First-principles data

Q: What does ωB97M-V//ωB97X-D3(BJ) give for OAc⁻ formation from Pt(OAc)2 by gas-phase DEA with loss of neutral Pt(OAc) (remark: not checked against measurements)?
A: The 0 K thermochemical threshold energy is 1.53 eV.

Q: What does B2GP-PLYP-D3(BJ)//ωB97X-D3(BJ) give for the reaction PtOCl(g) + e⁻ → PtO⁺(g) + Cl(g) + 2e⁻ (remark: not checked against measurements; a ground state's spin is unsure)?
A: The 0 K thermochemical threshold energy is 13.17 eV.

Task: estimate the r2SCAN-D4//ωB97X-D3(BJ) result for the electron-induced dipolar dissociation of gaseous MoO(NH2)2 into O⁻ and Mo(NH2)2⁺ (remark: not checked against measurements; a ground state's spin is unsure).
Answer: 0 K thermochemical threshold energy 11.86 eV

Task: estimate the CCSD(T)//ωB97X-D3(BJ) result for the gas-phase DEA reaction RhCl2Br + e⁻ → RhCl2⁻ + Br (remark: not checked against measurements; a ground state's spin is unsure).
Answer: 0 K thermochemical threshold energy -1.74 eV

Q: What does ωB97M-V//ωB97X-D3(BJ) give for H⁺ fragment ion production via e⁻ + C2H5I → CH3CHI + H⁺ + 2e⁻ in the gas phase (parent molecule: iodoethane)?
A: The 0 K thermochemical threshold energy is 17.63 eV.

Q: What does B2GP-PLYP-D3(BJ)//ωB97X-D3(BJ) give for the gas-phase dissociative ionization e⁻ + CoCl2(NHMe2) → CoCl2 + HNMe2⁺ + 2 e⁻ (remark: not checked against measurements)?
A: The 0 K thermochemical threshold energy is 9.53 eV.

Task: estimate the CCSD(T)//ωB97X-D3(BJ) result for the gas-phase dissociative ionization e⁻ + AgMe → Ag + CH3⁺ + 2 e⁻ (remark: not checked against measurements).
Answer: 0 K thermochemical threshold energy 11.66 eV

Q: What does ωB97M-V//ωB97X-D3(BJ) give for the gas-phase ion-pair formation e⁻ + 4-MeOC6H4NH2 → C7H7O⁺ (SMILES COc1cc[c]cc1) + NH2⁻ + e⁻ (parent molecule: 4-methoxyaniline) (remark: not checked against measurements; a ground state's spin is unsure)?
A: The 0 K thermochemical threshold energy is 11.84 eV.

Task: estimate the r2SCAN-D4//ωB97X-D3(BJ) result for the gas-phase dissociative ionization e⁻ + GeCl3(dmae) → GeCl3⁺ + dmae + 2 e⁻ (dmae: 2-dimethylaminoethoxo) (remark: not checked against measurements).
Answer: 0 K thermochemical threshold energy 11.92 eV

Q: What does ωB97M-V//ωB97X-D3(BJ) give for the gas-phase ion-pair formation e⁻ + MoCp(allyl) → Mo(allyl)⁺ + Cp⁻ + e⁻ (remark: not checked against measurements; a ground state's spin is unsure)?
A: The 0 K thermochemical threshold energy is 8.51 eV.

Q: What does PBE0-D3(BJ)//ωB97X-D3(BJ) give for the gas-phase dissociative electron attachment e⁻ + Si(tBu)Cl2 → SiCl2⁻ + tBu (remark: not checked against measurements)?
A: The 0 K thermochemical threshold energy is 0.44 eV.

Q: What does PBE0-D3(BJ)//ωB97X-D3(BJ) give for Cl⁺ fragment ion production via e⁻ + MoCl4(OH) → MoCl3(OH) + Cl⁺ + 2e⁻ in the gas phase (remark: not checked against measurements)?
A: The 0 K thermochemical threshold energy is 15.21 eV.